Formula & Space group & Functional & Calculated electronic band gap [eV] \\
\hline
SnGeSi$_{4}$O$_{12}$ & C2 & HSE06@PBE & 5.51 \\